r2SCAN+rVV10 shifted to the HSE06 gap predicts that BaEuI4 (C2/c) has a direct-transition absorption onset at α = 1 × 10⁴ cm⁻¹ of 3.75 eV, a theoretical excess of the optical onset over the energy gap of 0.06 eV, a direct-transition absorption onset at α = 10 × 10⁴ cm⁻¹ of 3.86 eV, a coefficient of direct absorption for 589 nm light of 0.00 per μm and a maximum theoretical PV efficiency for a 0.5-micrometer-thick absorber (direct absorption only) of 0.4 %.
r2SCAN shifted to the HSE06 gap predicts that Na₄O₆TeZn (C2) has a direct-transition absorption onset at α = 1 × 10⁴ cm⁻¹ of 4.87 eV, a theoretical excess of the optical onset over the energy gap of 0.82 eV, a direct-transition absorption onset at α = 10 × 10⁴ cm⁻¹ of 5.25 eV, a coefficient of direct absorption for 589 nm light of 0.00 per μm and a maximum theoretical PV efficiency for a 0.5-micrometer-thick absorber (direct absorption only) of 0.0 %.
r2SCAN+rVV10 shifted to the HSE06 gap predicts that KSc(C₂O₄)₂·2H₂O (P6₂22) has a direct-transition absorption onset at α = 1 × 10⁴ cm⁻¹ of 5.44 eV, a theoretical excess of the optical onset over the energy gap of 0.30 eV, a direct-transition absorption onset at α = 10 × 10⁴ cm⁻¹ of 5.95 eV, a coefficient of direct absorption for 589 nm light of 0.00 per μm and a maximum theoretical PV efficiency for a 0.5-micrometer-thick absorber (direct absorption only) of 0.0 %.
r2SCAN+rVV10 shifted to the HSE06 gap gives the potassium bismuth bromide K₃BiBr₆ (P2₁/c) a direct-transition absorption onset at α = 1 × 10⁴ cm⁻¹ of 4.51 eV, a theoretical excess of the optical onset over the energy gap of 0.07 eV, a direct-transition absorption onset at α = 10 × 10⁴ cm⁻¹ of 4.58 eV, a coefficient of direct absorption for 589 nm light of 0.00 per μm and a maximum theoretical PV efficiency for a 0.5-micrometer-thick absorber (direct absorption only) of 0.0 %.
r2SCAN+U shifted to the HSE06 gap gives AlFeO₆Te (P3̄1c) a direct-transition absorption onset at α = 1 × 10⁴ cm⁻¹ of 3.59 eV, a theoretical excess of the optical onset over the energy gap of 0.12 eV, a direct-transition absorption onset at α = 10 × 10⁴ cm⁻¹ of 3.73 eV, a coefficient of direct absorption for 589 nm light of 0.00 per μm and a maximum theoretical PV efficiency for a 0.5-micrometer-thick absorber (direct absorption only) of 1.0 %.
r2SCAN+rVV10 shifted to the HSE06 gap gives C₇H₆CuN₅ (P2₁) a direct-transition absorption onset at α = 1 × 10⁴ cm⁻¹ of 3.21 eV, a theoretical excess of the optical onset over the energy gap of 0.02 eV, a direct-transition absorption onset at α = 10 × 10⁴ cm⁻¹ of 3.55 eV, a coefficient of direct absorption for 589 nm light of 0.00 per μm and a maximum theoretical PV efficiency for a 0.5-micrometer-thick absorber (direct absorption only) of 2.7 %.
r2SCAN shifted to the HSE06 gap gives the yttrium indium vanadium oxide YInV₂O₈ (I4̄m2) a direct-transition absorption onset at α = 1 × 10⁴ cm⁻¹ of 4.46 eV, a theoretical excess of the optical onset over the energy gap of 0.29 eV, a direct-transition absorption onset at α = 10 × 10⁴ cm⁻¹ of 4.81 eV, a coefficient of direct absorption for 589 nm light of 0.00 per μm and a maximum theoretical PV efficiency for a 0.5-micrometer-thick absorber (direct absorption only) of 0.0 %.
r2SCAN+rVV10 shifted to the HSE06 gap predicts that the magnesium manganese telluride MgMnTe₂ (R3m) has a direct-transition absorption onset at α = 1 × 10⁴ cm⁻¹ of 3.36 eV, a theoretical excess of the optical onset over the energy gap of 0.34 eV, a direct-transition absorption onset at α = 10 × 10⁴ cm⁻¹ of 3.60 eV, a coefficient of direct absorption for 589 nm light of 0.00 per μm and a maximum theoretical PV efficiency for a 0.5-micrometer-thick absorber (direct absorption only) of 1.8 %.